Calculated properties

TASK gives missing O atom near the interface of amorphous ZrO2 with amorphous Al2O3 (1.8 Å into the amorphous ZrO2 from interface 1) (remark: one site in one model; the glass itself may hold the carrier; the same calculation in HSE06 missed its lab check) a defect level (+1/0) above EV of a-ZrO2 of 4.16 eV.